An O atom (neighbours Ga at 1.82 Å (which has 4 O), Zn at 2.03 Å (4 O), In at 2.10 Å (6 O)) in amorphous InGaZnO4 (cooled at 3 K/ps) (defect-free, quenched sample 5, 1 eV broadening, energy scale calibrated to ZnO's measured peak) was studied in r²SCAN with half a core hole (remark: such values missed their lab check; a learned potential made the glass), where its E_onset (O K-edge, σ = 0.25 Mb) equals 532.15 eV, its normalized first moment of the O K-edge XAS spectrum over 528–548 eV equals 538.74 eV, its 1st peak energy in O K-XANES (of 2 peaks) equals 534.9 eV and its O K-edge photoabsorption peak location (no. 2 of 2) equals 538.7 eV.